DFT (r2SCAN) gives orthorhombic Nb₂SiP₂ (#59) an average volume per atom of 15.5 Å^3/atom.